Computed values

a 3-atom Nb cluster on bare Ge(100), with buckled dimers (p(2×2)), lowest form found, unreacted with the surface / r²SCAN+rVV10 (remark: this method missed its lab check; may include a change of the surface itself; an atom lies within the surface; rests on an intact structure that is metastable against reacting with the surface; the flat form isn't level) / ΔE for detaching one adatom to infinite separation on the surface: 0.57 eV
5-atom Nb cluster on the bare GaAs(110) surface, lowest-energy structure found, unreacted with the surface / PBEsol (remark: the same calculation in r2SCAN+rVV10 missed its lab check; an atom lies within the surface; a much lower form counts as reacted only by a slightly stretched bond; a larger cell may hold a lower, longer shape; rests on an intact structure that is metastable against reacting with the surface) / ΔE for detaching one adatom to infinite separation on the surface: 2.16 eV
5-atom Bi cluster on the bare ZrN(100) surface, lowest-energy structure found, unreacted with the surface / r²SCAN+rVV10 (remark: this method missed its lab check; the program warned about an electronic state; the flat form isn't level) / ΔE for detaching one adatom to infinite separation on the surface: -0.20 eV
6-atom tin cluster on the (111) surface of silicon, each top Si atom capped by one H, lowest-energy structure found, unreacted with the surface / rev-vdW-DF2 (remark: the same calculation in r2SCAN+rVV10 missed its lab check; the intact adatom is only metastable; rests on an intact structure that is metastable against reacting with the surface) / ΔE for detaching one adatom to infinite separation on the surface: 2.73 eV